Formula; Symmetry; Method; Net moment [μB/atom]
PaRh6GaAs3; P-6m2; DFT-r2SCAN; 0.00
Tl2S; R-3m, #166; r2SCAN+rVV10; 0.00
CsSrI3; Cmcm, #63; DFT-r2SCAN; 0.00
Al4Sb3As; I-42m; r2SCAN+rVV10; 0.00
Li2MgZr2Cd; P3m1, #156; DFT-r2SCAN; 0.00
Lu2YH4; R-3m, #166; DFT-r2SCAN; 0.00
BiSe2; C2/m, #12; r2SCAN+rVV10; 0.00
BaBiTeS2; C2, #5; r2SCAN+rVV10; 0.00
Rb3K5Be8O12; Pm, #6; r2SCAN+rVV10; 0.00
ZnCN2; R-3m, #166; DFT-PBE; 0.00
Mg4Ag5Cd; P4/mmm, #123; DFT-r2SCAN; 0.00
KYCo2O6; P4/mmm, #123; DFT-r2SCAN; 0.47